Computed values

Boltzmann equation in r²SCAN run on CuAu-ordered Ga₀.₅Al₀.₅N, temperature: 300 finished: isotropic average of the lattice thermal conductivity at 300 K at the r2SCAN level = 145.1 W/m·K, minimum over directions of the lattice thermal conductivity κl at 300 K from r2SCAN Boltzmann transport = 118.51 W/m·K, highest-to-lowest directional ratio of lattice thermal conductivity κl at 300 K obtained by solving the BTE with r2SCAN force constants = 1.34, mean relative spectral width of the phonon modes at 300 K from Boltzmann transport theory at the r²SCAN level = 0.33 %, Wigner coherence term as a fraction of the total lattice thermal conductivity at 300 K (r2SCAN, Boltzmann transport) = 0.04 %